Simulation summary

| formula | space group | case | theory | calculated minimum direct band gap [eV] |
|---|---|---|---|---|
| orthorhombic magnesium cadmium mercury telluride (MgCd₂Hg₂Te₅) | Imm2 | - | HSE06 hybrid DFT | 1.058 |
| monoclinic GeSi₅ | P2/c | - | sX-LDA | 0.784 |
| rhombohedral InAlPSb | R3m | (112̄0) face, 4.2 Å thick | HSE06 hybrid DFT | 2.315 |
| triclinic Cs₂Hg₃Ge₂S₈ | P1̄ | - | r2SCAN meta-GGA | 2.270 |
| tetragonal MgAg₂GeS₄ | I4̄ | (100) face, 5.6 Å thick | DFT-LDA | 1.629 |
| monoclinic Hf₂ZrSe₄Te₂ | Cm | free-standing 2D crystal, 2L | HSE06+D3 | 0.727 |
| HfGeO4 | P21212 | (001) surface, 11.0 Å film | HSE06 hybrid DFT | 3.407 |
| RbLiCl2 | Cmcm | (100) surface, 4.1 Å film | HSE06 hybrid DFT | 5.898 |